Q: What does r2SCAN give for La$_2$NiCuSi$_4$ [Amm2, #38] ((001)-plane biaxial strain: +2.4%)?
A: The distance from Cu to its farthest first-shell neighbor is 2.489 Å and the strain component in the direction normal to (001) is -1.845 %.

Q: What does r2SCAN give for Au$_7$AgCuSn$_3$ [Imm2, #44] (+1.2% [010] uniaxial strain)?
A: The distance from Cu to its farthest first-shell neighbor is 2.999 Å and the mean transverse normal strain is -0.486 %.

Q: What does r2SCAN give for Cu$_2$ZnGeSTe$_3$ [Cm, #8] ((001)-plane biaxial strain: +1.2%)?
A: The distance from Cu to its farthest first-shell neighbor is 2.595 Å and the strain component in the direction normal to (001) is -1.381 %.

Q: What does r2SCAN give for TaWMo$_4$CuIr [Pmm2, #25] ((010)-plane biaxial strain: +2%)?
A: The distance from Cu to its farthest first-shell neighbor is 2.862 Å and the strain component in the direction normal to (010) is -1.164 %.

Task: estimate the r2SCAN result for Cu$_4$AlInS$_6$ [Cm, #8] (-2% [001] uniaxial strain).
Answer: distance from Cu to its farthest first-shell neighbor 2.346 Å and mean transverse normal strain 0.695 %

Task: estimate the r2SCAN result for Cu$_3$PSe$_4$ [Pmn2$_1$, #31] ((001)-plane biaxial strain: -1%).
Answer: distance from Cu to its farthest first-shell neighbor 2.420 Å and strain component in the direction normal to (001) 0.594 %

Q: What does PBEsol give for NaCuSe [Cmme, #67]?
A: The distance from Cu to its farthest first-shell neighbor is 2.250 Å.

Q: What does HSE06 give for CuInSnTeSe$_3$ [P1, #1]?
A: The distance from Cu to its farthest first-shell neighbor is 2.617 Å.

Q: What does r2SCAN give for Rh$_2$NiCuAl$_4$ [Amm2, #38] (pressurized to 10 GPa)?
A: The distance from Cu to its farthest first-shell neighbor is 3.139 Å and the volume strain ε$_V$ is -4.799 %.

Task: estimate the r2SCAN result for Cu$_2$HgGeSe$_3$Te [Cm, #8] (+2.4% [010] uniaxial strain).
Answer: distance from Cu to its farthest first-shell neighbor 2.569 Å and mean transverse normal strain -0.791 %

Task: estimate the r2SCAN+D3(BJ) result for C$_{12}$H$_{12}$Br$_4$CuN$_2$ [P$\bar{1}$, #2] ((100)-plane biaxial strain: +1.6%).
Answer: distance from Cu to its farthest first-shell neighbor 2.454 Å

Task: estimate the HSE06 result for MgCu$_2$SiSSe$_3$ [Cm, #8] ((001)-plane biaxial strain: +0.8%).
Answer: distance from Cu to its farthest first-shell neighbor 2.455 Å and strain component in the direction normal to (001) -1.060 %